First-principles data

amorphous oxide with a metal composition of In:Ga:Zn = 3:2:1, O atom (bonded to 3 In; 3.19 Å from the defect) at an O vacancy holding one H (charge -1; as H on metal; the missing O was bonded to 1 In, 1 Ga and 2 Zn; nearest metals Ga at 1.8 Å, Zn at 2.1 Å, In at 2.4 Å, Zn at 2.7 Å and Ga at 3.2 Å)
functional: r2SCAN
remark: not checked against measurements; a learned potential made the glass; it may ionize in a larger cell; metals trap two of the electrons, and in HSE06 such forms are almost never as stable as charge +1; without the cell's charged background, about 0.2 eV higher per unit of positive charge; with the core hole its sign may differ
initial-state O 1s core-level shift (CLS) from the mean O binding energy in the defect-free film: -0.34 eV
initial-state contribution to the O 1s binding energy shift, referenced to the same atom with no defect present: -0.28 eV

rhombohedral perovskite lanthanum aluminium oxide, lanthanum monovacancy, net spin moment: 4 μB for charge +1, 3 μB for charge 0
functional: DD-r²SCAN
remark: the spin is unsure
E(0/1+) - E$_{VBM}$: 0.73 eV
E$_{CBM}$ - E(0/1+): 5.51 eV

SiH$_2$I$_2$ on a-Al$_2$O$_3$ with 7.2 F per nm², undissociated, 0.90 molecules/nm²
functional: rev-vdW-DF2//r²SCAN+rVV10
remark: not checked against measurements; one small patch, and a learned potential made the glass; the surface is metastable, as it has a lower form
adsorbate binding energy E$_b$ (more negative = stronger binding): -0.75 eV

Cu diffusion along the Ru(0001)/Ti-terminated TiN(111) coincidence interface, 16:13 surface unit cells, twist angle 13.9°, in-plane strain in TiN of 0.3% and 0.3%
functional: RPBE
remark: the same calculation in r2SCAN missed its lab check; an idealized interface
total activation energy for diffusion along [2$\bar{1}$$\bar{1}$0]: 3.64 eV
total activation energy for diffusion along [01$\bar{1}$0]: 3.64 eV
minimum activation energy over directions, referenced to bulk diffusion: -0.80 eV
Q$_{gb}$ − Q$_v$ + E$_{seg}$ (minimum over directions, E$_{seg}$ < 0 for segregation): -1.38 eV

Hf$_{0.25}$Zr$_{0.75}$O$_2$ in the tetragonal P42/nmc structure with Gd replacing 6.25% of the cations, charge-balanced by vacancies on 1.56% of the O sites, unstressed, disorder represented by a single Zr$_{23}$Hf$_7$Gd$_2$O$_{63}$ quasirandom cell
functional: LDA
remark: not checked against measurements
minimum pseudocubic lattice parameter: 5.046 Å
intermediate axis length of the pseudocubic unit cell: 5.062 Å
max(a$_{pc}$, b$_{pc}$, c$_{pc}$): 5.092 Å

the reaction CH3CCH* → CH3CC* + H* on Al-terminated Ni2Al3(10-11)
functional: harmonic transition-state theory on RPBE//rev-vdW-DF2
log10 of the forward rate constant in s⁻¹ at 200 °C: -0.9
log10 of the forward rate constant in s⁻¹ at 300 °C: 1.6
log10 of the forward rate constant in s⁻¹ at 400 °C: 3.4
log10 k$_b$ (s⁻¹ per site, unit coverages) at 300 °C: 3.6
log₁₀ of the surface reaction probability per collision from the gas phase at 300 °C: -0.3

Aurivillius-phase strontium bismuth tantalum oxide (Cmc2$_1$, no. 36), arsenic on the oxygen site, site 8b, first coordination shell 1 × Ta, average site–Ta distance 1.89 Å
functional: r²SCAN with HSE06 band edges
remark: this method missed its lab check on levels
zero-phonon transition energy for hole capture by the q = -1 defect: 2.25 eV
lattice relaxation energy for hole capture by the -1 charge state: 0.67 eV
mean energy of the phonons coupled to hole capture by a centre of charge -1: 46 meV
lower-bound estimate of the Huang–Rhys parameter S for hole trapping in charge state -1: 14.4
classical hole capture barrier (q = -1): 0.94 eV
PL band width W(300 K) for hole capture by the -1 state: 0.49 eV

otherwise H-saturated Ge(110), reaction F* + H* → HF(g) (recombinative desorption) at two bonded surface atoms (Ge-F and Ge-H), cell cross-section 1.36 nm² parallel to the surface
functional: transition-state theory on HSE06-D3(BJ)//r²SCAN+rVV10
remark: r2SCAN+rVV10 missed its lab check on barriers
decadic logarithm of the kinetic constant for passing over the barrier, k in s⁻¹, at 300 °C: -5.3
decadic logarithm of the kinetic constant for passing over the barrier, k in s⁻¹, at 400 °C: -2.6
decadic logarithm of the kinetic constant for passing over the barrier, k in s⁻¹, at 500 °C: -0.5

Pt/o-Hf$_{0.5}$Zr$_{0.5}$O$_2$/Pt stack in short circuit ((001)-oriented Pca2_1 film, (111)-oriented metal), t$_{FE}$ = 8 cation layers, ordered alloy, Pt (FCC) strained to match the FE, single domain, abrupt metal/FE interfaces, P = 0 for cubic fluorite
functional: TASK on r²SCAN+rVV10 geometries
remark: the same calculation in r2SCAN+rVV10 missed its lab check; the electrode is strained by up to 5.7%; an electrode reconstructed; includes any change in the interface's bonding
n-type SBH difference between polarization states (away from minus toward the electrode): -0.42 eV

a-GaZnO (Ga:Zn = 1:5), O atom (bonded to 4 Zn; 3.37 Å from the defect) at an O vacancy (charge +2; the missing O was bonded to 1 Ga and 3 Zn; nearest metals Zn at 1.8 Å, Zn at 2.1 Å, Zn at 2.3 Å, Ga at 2.5 Å and Zn at 3.2 Å)
functional: LAK on r²SCAN geometries
remark: such values missed their lab check; a learned potential made the glass
oxygen-17 quadrupolar coupling C_Q: 2.48 MHz

XeF2 adsorbed on α-cristobalite SiO2(101) with 4.9 F per nm², coverage 0.61 per nm², intact
functional: ωB97M-V//r²SCAN+rVV10
remark: not checked against measurements
adsorbate binding energy E$_b$ (more negative = stronger binding): -0.37 eV

interstitial Zn near the amorphous-SiO$_2$-on-amorphous-InGaZnO$_4$ interface (model 2), 3.9 Å into the amorphous SiO2 from interface 2, bonded to 3 O at charge +2, unbonded at charge 0
functional: HSE06
remark: one site in one model; one charge is only metastable; this method missed its lab check
+1/0 trap level above the valence band edge of amorphous InGaZnO$_4$: 3.43 eV
thermodynamic transition level (+1/0), energy below the conduction band minimum of amorphous InGaZnO$_4$: -0.81 eV
+1/0 trap level above the valence band edge of amorphous SiO$_2$: 4.37 eV
thermodynamic transition level (+1/0), energy below the conduction band minimum of amorphous SiO$_2$: 3.10 eV

hydroxylated monoclinic HfO2(-111), with 2.3 terminal OH and 2.3 bridging OH per nm², band of the symmetric C-H stretch of CH2 bonded to C and Ga (one mode per cell) at the reacting site after the step O-H* + GaEt3 → O-GaEt2* + C2H6, 1.3 nm² cell
functional: r²SCAN+rVV10
remark: such values missed their lab check in r2SCAN+rVV10; the product may have lower forms
harmonic vibrational frequency: 2998 cm^-1
anharmonic wavenumber estimated from a Morse potential: 2864 cm^-1
harmonic frequency of the deuterated isotopologue (D replacing H): 2179 cm^-1

amorphous InGaZnO4 of low density (5.24 g/cm³), H atom (of a hydroxyl; nearest O at 0.968 and 2.32 Å; its O has Zn at 1.91 Å (which has 3 O), Zn at 1.95 Å (4 O)) at interstitial H (charge +1; as a hydroxyl; nearest metals Zn at 2.5 Å, Zn at 2.6 Å, Ga at 3.3 Å, Zn at 3.4 Å and In at 3.4 Å)
functional: r2SCAN
remark: such values missed their lab check, which had only other elements; a learned potential made the glass; includes a lasting rearrangement of the glass
²H quadrupole coupling constant C_Q: 0.289 MHz
EFG asymmetry parameter η: 0.06

shorted capacitor of (0001)-oriented wurtzite-type GaN with (001)-oriented, IrO$_2$-terminated SrIrO$_3$ electrodes, single domain, 8 cation planes thick, cubic perovskite SrIrO$_3$ strained to the film's lattice
functional: spin-polarized r²SCAN+rVV10 on geometries relaxed without spin
remark: the same calculation in HSE06 missed its lab check; an electrode reconstructed; an interface reacted; sensitive to spin; in GaN, electron barriers came out too high and hole barriers too low
electron barrier height for polarization directed away from the interface: 1.11 eV
electron injection barrier at the electrode to which the polarization points: 1.14 eV
hole SBH at the interface on the tail side of the polarization vector: 1.22 eV
hole SBH at the interface on the head side of the polarization vector: 1.19 eV

180° ferroelectric domain wall parallel to (010) in the polar orthorhombic (Pca2_1) phase of Hf$_{0.964}$Si$_{0.036}$O$_2$, wall type with switched tetragonal distortion and zero relative shift of the polar layers, equivalent locally to Pbca, one random distribution of the cations, 168 sites in the model
functional: HSE06 on r²SCAN+rVV10 geometries
remark: not checked against measurements
domain wall energy density: 4 mJ/m²
mean wall-motion energy barrier, wall kept planar, one step, with O staying in its cation tetrahedron: 451 mJ/m²